Calculated properties

formula	method	remark	static dielectric constant
amorphous Al88La12 oxide	r2SCAN	a learned potential made the glass	10.246
amorphous Si9Se73Te18	r2SCAN	a learned potential made the glass	13.443